We ran phonons alone in r²SCAN, at 300 K on tetragonal BaGeNNi [P4/nmm] and found that its r2SCAN electron mean free path at 300 K is 2.3 nm.
When tetragonal LiPt₂Ta [I4/mmm] is calculated with phonons alone in r²SCAN, at 300 K, the r2SCAN electron mean free path at 300 K is 24.7 nm.
When hexagonal Al₄GaW [P6₃22] is calculated with phonons alone in r²SCAN, at 300 K, the r2SCAN electron mean free path at 300 K is 28.5 nm.
We ran phonons alone in r²SCAN, at 300 K on orthorhombic BaIn₂ [Imma] and found that its r2SCAN electron mean free path at 300 K is 15.3 nm.
When hexagonal In₂MgNi₃ [P6/mmm] is calculated with phonons alone in r²SCAN, at 300 K, the r2SCAN electron mean free path at 300 K is 11.3 nm.
When hexagonal LiScSi [P6̄2m] is calculated with phonons alone in r²SCAN, at 300 K, the r2SCAN electron mean free path at 300 K is 19.6 nm.
When orthorhombic BeCu₂KS₃ [Pmm2] is calculated with phonons alone in r²SCAN, at 300 K, the r2SCAN electron mean free path at 300 K is 3.2 nm.
We ran phonons alone in r²SCAN, at 300 K on trigonal AlBeScSi₂ [P3m1] and found that its r2SCAN electron mean free path at 300 K is 14.4 nm.
When Pt3TlAs [P4mm] is calculated with phonons alone in r²SCAN, at 300 K, the r2SCAN electron mean free path at 300 K is 18.8 nm.
When hexagonal AuGaZr [P6̄m2] is calculated with phonons alone in r²SCAN, at 300 K, the r2SCAN electron mean free path at 300 K is 15.2 nm.